First-principles data

r²SCAN run on Re diffusion along the [1-210] symmetric tilt boundary with a (10-11) boundary plane in hcp Ru (remark: this method missed its lab check) finished: migration energy of the substitutional rhenium–ruthenium vacancy complex along [1-210] = 2.00 eV, migration energy of the substitutional rhenium–ruthenium vacancy complex along [10-1-2] = 2.61 eV